| Compound | Space group | Case | Functional | Remark | Result |
|---|---|---|---|---|---|
| NaS3Y2 | Immm | (105) face | r2SCAN | - | WF 2.40 eV |
| Br5Cs2H2Mg2N | Amm2 | - | r2SCAN+rVV10 | - | atomic volume 25.8 Å³/atom |
| FLa8NO8S2 | P2/m | - | r2SCAN | - | ρ 6.05 g/cm^3; formation energy ΔE_cp relative to the most competing phases 21 meV/atom; E_coh per atom 6.69 eV atom⁻¹ |
| Ca3Ag3Mg4F17 | Pmc21 | - | r2SCAN+rVV10 | - | elastic shear modulus 39 GPa; Young's modulus 99 GPa |
| CsYAu4 | P6/mmm | - | r2SCAN | - | bulk modulus 44 GPa |
| N24Si17Ti | Pm | (10-2) face | r2SCAN | - | γ_surf 2.08 J/m2 |
| AgO6TaTe | P2/c | - | r2SCAN | - | atomic volume 13.7 Å³/atom |
| Hf16Mg15N32Ru | P-4m2 | - | r2SCANh | - | ρ 8.86 g/cm^3 |
| CoPd5Te4 | C2 | - | PBEsol | - | ρ 9.13 g/cm^3; formation energy ΔE_cp relative to the most competing phases 49 meV/atom; DOS at the Fermi level 0.46 per eV per atom |
| C2HfIn2Mo2 | P6_3/mmc | - | r2SCAN | the magnetic order is undecided | largest local moment 0.08 μ_B; μ_0M_s 0.02 T; absolute spin polarisation at the Fermi level 11 %; E(lowest non-FM order) − E(FM) 1 meV per magnetic atom |
| Al3HNa4O14Si3 | Cc | (11-1) face | r2SCAN | may be polar | γ_surf 1.30 J/m2 |
| GeMoO10V2 | P2_1 | - | r2SCAN+U | - | E_f(V_O) at the surface 2.80 eV |